DFT results

At the HSE06 level, the (110) facet of TaMo (I4/mmm) (4.8 Å film) shows a density of states within about 0.2 eV of the Fermi level of 0.725 states/eV per atom.
At the r2SCAN level, a (10-10) film of Ta2W9Mo (about 8 Å thick ({211} on the underlying cubic axes), with Nb for the outermost W) (remark: doubtful) shows a density of states within about 0.2 eV of the Fermi level of 0.743 states/eV per atom.
At the r2SCAN level, the (010) facet of Y3Co2Sn3 (C2/m) (4.3 Å film) shows a density of states within about 0.2 eV of the Fermi level of 0.803 states/eV per atom.
According to HSE06, the (11-20) facet of AuCuSn2 (R-3) (7.3 Å film) (remark: doubtful) has a density of states within about 0.2 eV of the Fermi level of 0.477 states/eV per atom.
At the HSE06 level, the (100) facet of Sr2Pt2Al3 (C2/m) (9.7 Å film) shows a density of states within about 0.2 eV of the Fermi level of 0.363 states/eV per atom.
At the r2SCAN level, the (001) facet of Sr2AlO4 (I4/mmm) (18.7 Å film) shows a density of states within about 0.2 eV of the Fermi level of 1.053 states/eV per atom.
According to PBEsol, the (100) facet of AuCu2SiS4 (I-42m) (8.0 Å film) has a density of states within about 0.2 eV of the Fermi level of 0.592 states/eV per atom.
According to PBEsol, the (100) facet of V2Pd3 (Cmcm) (13.5 Å film) has a density of states within about 0.2 eV of the Fermi level of 1.192 states/eV per atom, a spin polarisation near the Fermi level of 15.87 % and a largest spin moment on one atom of 1.282 μB.
At the PBEsol level, the (001) facet of Mo4AlS8 (I-4m2) (4.8 Å film) shows a density of states within about 0.2 eV of the Fermi level of 0.380 states/eV per atom and a largest spin moment on one atom of 0.000 μB.
According to HISS, Nb5Mn4Ru (P4/mmm) has a density of states within about 0.2 eV of the Fermi level of 0.310 states/eV per atom.
According to r2SCAN, the (11-20) facet of VZrCN (R-3m) (7.7 Å film) has a density of states within about 0.2 eV of the Fermi level of 0.486 states/eV per atom.
According to MS0, the (101) facet of Sc3PdGa2 (P4/mmm) (12.6 Å film) has a density of states within about 0.2 eV of the Fermi level of 0.604 states/eV per atom.
At the LDA level, VGe2 (P6222) shows a density of states within about 0.2 eV of the Fermi level of 0.644 states/eV per atom.
At the r2SCAN+rVV10 level, the (0001) facet of Co3Ni3Cu (P63/m) (10.0 Å film) shows a density of states within about 0.2 eV of the Fermi level of 0.946 states/eV per atom, a spin polarisation near the Fermi level of -67.31 % and a largest spin moment on one atom of 2.040 μB.
At the PBEsol level, the (10-11) facet of mu-W6Fe7 (8.0 Å film) shows a density of states within about 0.2 eV of the Fermi level of 1.256 states/eV per atom, a spin polarisation near the Fermi level of -12.86 % and a largest spin moment on one atom of 2.222 μB.
At the HISS level, the (110) facet of CsCl-type FeSi (5.8 Å film) shows a density of states within about 0.2 eV of the Fermi level of 0.253 states/eV per atom.
According to HSE06, the (110) surface of Hf5Fe4Zn (P4/mmm) (8.8 Å film) has a density of states within about 0.2 eV of the Fermi level of 0.551 states/eV per atom.
According to PBEsol, the (110) facet of Y4HfN5 (I4/m) (5.3 Å film) has a density of states within about 0.2 eV of the Fermi level of 0.356 states/eV per atom.
According to PBEsol, the (001) surface of SrNiSi (P213) (9.4 Å film) has a density of states within about 0.2 eV of the Fermi level of 0.641 states/eV per atom.
According to HSE06, the (001) surface of ZrTiSi (I4/mmm) (22.0 Å film) has a density of states within about 0.2 eV of the Fermi level of 0.763 states/eV per atom.
At the LDA level, the (001) surface of orthorhombic PtSi (Pnma) (5.9 Å film) shows a density of states within about 0.2 eV of the Fermi level of 0.539 states/eV per atom.
According to r2SCAN+rVV10, Y3Rh2NiIn3 (P-62m) has a density of states within about 0.2 eV of the Fermi level of 0.589 states/eV per atom.
According to rMS-RPBEl, a 2D slab of OsO2Cl2 (I4/mmm) (1 layer) (remark: doubtful) has a density of states within about 0.2 eV of the Fermi level of 0.992 states/eV per atom and a largest spin moment on one atom of 0.016 μB.
At the PBEsol level, the (11-20) facet of Mg4Pt2GaSi (P-6m2) (8.6 Å film) shows a density of states within about 0.2 eV of the Fermi level of 0.343 states/eV per atom.